Calculations on Sn₃CuNi₂ [R3̄c] with PBEsol+DMFT yield a largest paramagnetic-state d-shell local moment at long times of 0.060 μB, a max. instantaneous d moment of 0.968 μB and a mass enhancement m*/m of 1.171.
With PBEsol+DMFT, we obtain for V₂MoS₈ [Cmm2] (under an applied pressure of 1.5 GPa) a largest paramagnetic-state d-shell local moment at long times of 0.136 μB, a max. instantaneous d moment of 1.737 μB and a mass enhancement m*/m of 1.091.
Calculations on FePt₂Ni [P4/mmm] (-0.75% (001) biaxial strain) with PBEsol+DMFT yield a largest paramagnetic-state d-shell local moment at long times of 2.801 μB and a max. instantaneous d moment of 2.969 μB.
With PBEsol+DMFT, we obtain for CsMnNiCl₆ [P312] a largest paramagnetic-state d-shell local moment at long times of 4.019 μB and a max. instantaneous d moment of 4.101 μB.